First-principles data

Pt₂Si (P6₃/mmc, #194), at p = 8 GPa by DFT (PBEsol) (remark: doubtful) => cell length c 5.821 Å, maximum first-shell bond length around platinum 2.911 Å